Calculated properties

Crystal	Symmetry	Case	Theory	Calculated energy band gap [eV]
tetragonal AuBe₂InTe₄	I-4	-	DFT-HSE06	1.45
tetragonal BaCdSe₄Ti	I-4	start: r²SCAN	GW (G0W0 from r2SCAN)	2.14